compound & symmetry & case & functional & remark & result \\
\hline
rutile (TiO2) & - & Mo(Ti) defect & DD-RSH-CAM & - & nearest-neighbour Mo–O distance, charge state -1 2.07 Å; Mo dopant offset from the lattice site at q = -1 0.00 Å \\
tetragonal rutile SnO2 & - & Mo(Sn) defect & DFT (r2SCAN) & - & nearest-neighbour Mo–O distance, charge state +1 1.96 Å; Mo dopant offset from the lattice site at q = +1 0.00 Å \\
monoclinic HfO2 & P21/c & Mo on Hf's site & DD-RSH-CAM & - & nearest-neighbour Mo–O distance, charge state -1 2.01 Å; Mo dopant offset from the lattice site at q = -1 0.22 Å; nearest-neighbour Mo–O distance, charge state -4 2.09 Å; Mo dopant offset from the lattice site at q = -4 0.65 Å \\
zeta-Nb2O5 & - & Mo(Nb) defect & hybrid DFT (HSE06) & - & nearest-neighbour Mo–O distance, charge state -2 1.99 Å; Mo dopant offset from the lattice site at q = -2 0.17 Å; nearest-neighbour Mo–O distance, charge state -3 2.02 Å; Mo dopant offset from the lattice site at q = -3 0.28 Å \\
corundum-type Ga2O3 & - & Mo(Ga) defect & hybrid DFT (HSE06) & this charge state isn't settled & nearest-neighbour Mo–O distance, charge state 0 2.06 Å; Mo dopant offset from the lattice site at q = 0 0.06 Å \\
alpha-BeO & - & Mo(Be) defect & hybrid DFT (HSE06) & - & nearest-neighbour Mo–O distance, charge state +1 1.88 Å; Mo dopant offset from the lattice site at q = +1 0.29 Å; nearest-neighbour Mo–O distance, charge state 0 1.97 Å; Mo dopant offset from the lattice site at q = 0 0.36 Å; nearest-neighbour Mo–O distance, charge state -1 2.04 Å; Mo dopant offset from the lattice site at q = -1 0.10 Å \\
polar orthorhombic ZrO2 & - & Mo(i) defect & hybrid DFT (HSE06) & this charge state isn't settled & nearest-neighbour Mo–O distance, charge state 0 2.09 Å \\
wurtzite ZnO & P63mc & Mo(i) defect & DFT (r2SCAN) & this charge state isn't settled & nearest-neighbour Mo–O distance, charge state +3 2.07 Å; nearest-neighbour Mo–O distance, charge state +2 1.91 Å \\
Pb2ZrTiO6 & R3m & Mo(Zr) defect & DFT (r2SCAN) & - & nearest-neighbour Mo–O distance, charge state -1 2.07 Å; Mo dopant offset from the lattice site at q = -1 0.12 Å \\
ceria (CeO2) & - & Mo(i) defect & hybrid DFT (HSE06) & this charge state isn't settled & nearest-neighbour Mo–O distance, charge state +6 1.80 Å; nearest-neighbour Mo–O distance, charge state +4 2.12 Å; nearest-neighbour Mo–O distance, charge state +3 2.17 Å; nearest-neighbour Mo–O distance, charge state +2 2.21 Å \\
MgAl2O4 spinel & - & Mo(Al) defect & DFT (r2SCAN) & - & nearest-neighbour Mo–O distance, charge state +1 2.02 Å; Mo dopant offset from the lattice site at q = +1 0.00 Å; nearest-neighbour Mo–O distance, charge state 0 2.10 Å; Mo dopant offset from the lattice site at q = 0 0.00 Å; nearest-neighbour Mo–O distance, charge state -1 2.13 Å; Mo dopant offset from the lattice site at q = -1 0.00 Å \\
hexagonal La2O3 & P-3m1 & Mo on La's site & DFT (r2SCAN) & - & nearest-neighbour Mo–O distance, charge state -1 2.09 Å; Mo dopant offset from the lattice site at q = -1 0.86 Å; nearest-neighbour Mo–O distance, charge state -2 2.09 Å; Mo dopant offset from the lattice site at q = -2 1.02 Å; nearest-neighbour Mo–O distance, charge state -3 2.09 Å; Mo dopant offset from the lattice site at q = -3 1.10 Å \\
cuprite Cu2O & - & Mo(i) defect & DFT (r2SCAN) & this charge state isn't settled & nearest-neighbour Mo–O distance, charge state +3 1.91 Å; nearest-neighbour Mo–O distance, charge state +1 1.89 Å; nearest-neighbour Mo–O distance, charge state 0 1.86 Å \\
ferroelectric LiTaO3 & R3c & interstitial Mo & DD-RSH-CAM & - & nearest-neighbour Mo–O distance, charge state 0 2.15 Å \\
bixbyite Y2O3 & - & Mo(i) defect & DFT (r2SCAN) & - & nearest-neighbour Mo–O distance, charge state +6 1.92 Å; nearest-neighbour Mo–O distance, charge state +5 1.89 Å; nearest-neighbour Mo–O distance, charge state +4 2.02 Å; nearest-neighbour Mo–O distance, charge state +3 2.13 Å; nearest-neighbour Mo–O distance, charge state +2 2.18 Å; nearest-neighbour Mo–O distance, charge state +1 2.25 Å \\
YAG (Y3Al5O12) & Ia-3d & Mo(i) defect & hybrid DFT (HSE06) & - & nearest-neighbour Mo–O distance, charge state +6 1.76 Å; nearest-neighbour Mo–O distance, charge state +5 1.76 Å; nearest-neighbour Mo–O distance, charge state +4 1.88 Å; nearest-neighbour Mo–O distance, charge state +3 2.00 Å; nearest-neighbour Mo–O distance, charge state +2 1.98 Å; nearest-neighbour Mo–O distance, charge state +1 2.08 Å \\